Calculated properties

Formula & Symmetry & System & Method & Remark & Result \\
\hline
Fe$_6$ScGe$_4$ & R$\bar{3}$m, No. 166 & - & PBEsol & not the ground state & lowest Γ-point phonon frequency excluding acoustic modes (imaginary reported as negative) 82.90 cm⁻¹ \\
Y6C2N & C2/m & - & LDA & doubtful: it includes the strain energy of another functional's geometry & formation enthalpy -0.73 eV/atom \\
SnHgAg$_2$S$_3$Te & Cm, No. 8 & (010) facet, 4.1 Å slab & PBEsol & - & surface energy 0.40 J m-2 \\
SnPb$_4$Te$_5$ & I4/mmm, No. 139 & (001) facet, 16.0 Å slab & HSE06 & - & E$_{vac}$ − E$_{VBM}$ 4.55 eV \\
Pb$_7$S$_6$Se & R$\bar{3}$, No. 148 & neutral selenium-on-sulfur antisite (SeS), pure-element reservoirs, 28-atom supercell & HSE06 & - & defect formation enthalpy ΔH$_f$ -0.03 eV \\
PdMoTiHf & P4mm, No. 99 & neutral hafnium-on-palladium antisite (HfPd), supercell size: 32 atoms & MS-PBEl & - & electronic density of states near the Fermi level (within about 0.4 eV) 0.727 states/eV per atom \\
Rh$_6$In$_3$B$_2$Sn$_2$ & P$\bar{6}$2m, No. 189 & neutral indium-on-rhodium antisite (InRh), supercell size: 26 atoms & HSEsol & - & electronic density of states near the Fermi level (within about 0.4 eV) 0.228 states/eV per atom \\
NiRuTi$_2$Ge$_2$ & Pmn2$_1$, No. 31 & - & PET-OMat-S (machine-learned potential) & - & formation enthalpy -0.61 eV/atom \\
Ti$_6$ZrSb$_6$ & P6/mmm, No. 191 & substitutional magnesium impurity at the titanium site (MgTi), sublattice concentration 1/12 & r2SCAN & - & ΔE$_{sub}$ 1.29 eV \\
ZnAgYLa & P4mm, No. 99 & (110) facet, 10.2 Å slab & HSE06 & - & electronic density of states near the Fermi level (within about 0.2 eV) 0.741 states/eV per atom \\
MgZn4O5 & Immm & Al substituting for Zn (site 1 of 2), 1 in 20 & HSE06 & doubtful: it includes the strain energy of another functional's geometry & ΔE$_{sub}$ -1.97 eV \\
ZnGa8Al2 & P4/mmm & neutral Al vacancy, 33-atom cell, from the pure elements & HSE06 & doubtful: it includes the strain energy of another functional's geometry & defect formation enthalpy ΔH$_f$ -0.06 eV \\
IrNbSr & P4/nmm, No. 129 & substitutional hafnium impurity at the niobium site (HfNb), sublattice concentration 1/8 & r2SCAN & - & a-axis length 4.568 Å; lattice parameter c 7.355 Å; ⟨d⟩ from the doped site to its 4 NNs 2.640 Å; atomic volume change ΔΩ/Ω$_0$ 0.417 % \\
In3Al5N7P & P3m1 & neutral In-on-Al antisite (site 5 of 5), 48-atom cell, from the pure elements & mBEEF & doubtful: it includes the strain energy of another functional's geometry & defect formation enthalpy ΔH$_f$ 1.97 eV \\
Co$_6$FeMn$_5$ & Cmmm, No. 65 & (010) facet, 17.9 Å slab & r2SCAN & - & mean nearest-neighbour (NN) spacing 2.449 Å; slab thickness between the outermost nuclei 16.16 Å; shortest interatomic contact 2.432 Å \\
MgYAl4 & Immm & (100) surface, 4.5 Å film & r2SCAN & - & mean nearest-neighbour (NN) spacing 2.805 Å; slab thickness between the outermost nuclei 2.607 Å; shortest interatomic contact 2.673 Å \\
monoclinic RbKSb2S4 & C2 & - & HSE06 & - & shortest interatomic contact 2.421 Å \\
ScFe5Ga7 & Imm2 & neutral H interstitial, 26-atom cell, from the pure elements & PBEsol & doubtful: it relaxed to a cell whose proportions differ from the given one's by over 8% & defect formation enthalpy ΔH$_f$ 0.17 eV \\
MnFeAl & P4/nmm & (100) surface, 4.2 Å film & r2SCAN & - & total magnetic moment per atom 2.22 μ_B/atom \\
ordered In$_{0.75}$Al$_{0.25}$As & Cm, No. 8 & neutral indium-on-arsenic antisite (InAs) (site 4 of 8), pure-element reservoirs, 48-atom supercell & r2SCAN+D3(BJ) & doubtful: it includes the strain energy of another functional's geometry & defect formation enthalpy ΔH$_f$ 2.36 eV \\
Al$_2$ZnCu$_4$Sc & P4/mmm, No. 123 & substitutional cadmium impurity at the aluminum site (CdAl) (8-fold site), sublattice concentration 1/8 & r2SCAN & - & electronic density of states near the Fermi level (within about 0.4 eV) 0.351 states/eV per atom \\
Zn$_2$Ag$_2$Ba & I4/mmm, No. 139 & (100) facet, 9.4 Å slab & r2SCAN & - & calculated E$_{gap}$ 0.00 eV \\
InZr$_2$C & R$\bar{3}$m, No. 166 & neutral boron in an interstitial position ($\mathrm{B_{i}}$), supercell size: 52 atoms & r2SCAN & - & electronic density of states near the Fermi level (within about 0.4 eV) 0.311 states/eV per atom \\
Bi$_2$AsSe & R$\bar{3}$m, No. 166 & - & r2SCAN+D3(BJ)+SOC & - & electronic density of states near the Fermi level (within about 0.2 eV) 0.435 states/eV per atom; Fermi-surface average of v$_F$ 8.270 10⁵ m/s \\
Ir4Al & I4/m & (100) surface, 9.0 Å film & r2SCAN & - & electronic density of states near the Fermi level (within about 0.2 eV) 0.807 states/eV per atom \\
ordered TiIn$_{0.5}$Ga$_{0.5}$ & P4/mmm, No. 123 & (110) facet, 4.1 Å slab & HSE06 & doubtful: it includes the strain energy of another functional's geometry & surface energy 1.60 J m-2 \\
In$_2$ZnSSe$_3$ & P1, No. 1 & substitutional antimony impurity at the selenium site (SbSe) (site 2 of 3), sublattice concentration 1/15 & PBEsol & - & ΔE$_{sub}$ 1.84 eV \\
YNiP & P63/mmc & - & LDA & - & electronic density of states near the Fermi level (within about 0.4 eV) 0.491 states/eV per atom \\
Al$_8$Mo$_2$Ti & Cm, No. 8 & substitutional zirconium impurity at the titanium site (ZrTi), sublattice concentration 1/5 & HSE06 & - & ΔE$_{sub}$ 0.10 eV \\
Pd2Hf3Si4 & C2/m & - & PET-OMat-S (machine-learned potential) & - & volume 16.5 Å³ per atom \\
SnHgLi$_2$Te$_4$ & I$\bar{4}$2m, No. 121 & - & HSE06 & - & calculated maximum bandgap in the neighbourhood of the Fermi energy 1.245 eV; calculated HOMO-LUMO energy gap ΔE$_{HL}$ 1.245 eV \\
ordered AlP$_{0.6}$Sb$_{0.4}$ & Imm2, No. 44 & (100) facet, 8.1 Å slab & r2SCAN & - & surface energy 0.77 J m-2 \\